Computed values

With r²SCAN+rVV10, we obtain for CsTaI₆ (No. 15) a closest Ta–I contact distance of 2.75 Å and a closest Cs–I contact distance of 4.01 Å.
With DFT (r2SCAN), we obtain for Sc₂HfB₆ (No. 191) an imaginary part of the interband dielectric function at 3 eV of 13 and an imaginary part of the interband dielectric function at 5 eV of 7.2.
With DFT (r2SCAN), we obtain for Ni₂RhS₄ (No. 2) a nickel 3d occupation number per atom of 8.6, an EF-referenced center of mass of the occupied Ni 3d partial DOS of -2.47 eV, a rhodium 4d occupation number per atom of 7.9, an EF-referenced center of mass of the occupied Rh 4d partial DOS of -3.22 eV, a sulfur 3p occupation number per atom of 4.5 and an EF-referenced center of mass of the occupied S 3p partial DOS of -4.46 eV.
With DFT (r2SCAN), we obtain for Ti₆MnFe₅ (No. 65) an imaginary part of the interband dielectric function at 0.5 eV of 8.2, an imaginary part of the interband dielectric function at 0.75 eV of 5.0, an imaginary part of the interband dielectric function at 1 eV of 11, an imaginary part of the interband dielectric function at 1.25 eV of 18, an imaginary part of the interband dielectric function at 1.5 eV of 22 and an imaginary part of the interband dielectric function at 2 eV of 40.